{"compound": "ZrNbC", "space_group": "P-62m", "method": "r²SCAN", "near-Fermi-level density of states (DOS, window half-width ≈ 0.2 eV) [states/eV per atom]": 0.760}
{"compound": "N4NbZr3", "space_group": "Pm-3m, cubic", "system": "lattice parameters set to Ti3NbN4 values", "method": "GAM", "near-Fermi-level density of states (DOS, window half-width ≈ 0.2 eV) [states/eV per atom]": 0.348}
{"compound": "2H-NbS2", "space_group": "P6_3/mmc, hexagonal", "system": "+6.75% shear deformation between [1-100] and [0001]", "method": "r²SCAN+D3(BJ)", "near-Fermi-level density of states (DOS, window half-width ≈ 0.2 eV) [states/eV per atom]": 0.891, "E(ε) − E(0) [meV atom⁻¹]": 3.897, "tangential stress [GPa]": 0.751}
{"compound": "LaCoAl5", "space_group": "P4/mmm", "system": "at 3 GPa", "method": "r²SCAN+rVV10", "near-Fermi-level density of states (DOS, window half-width ≈ 0.2 eV) [states/eV per atom]": 0.250}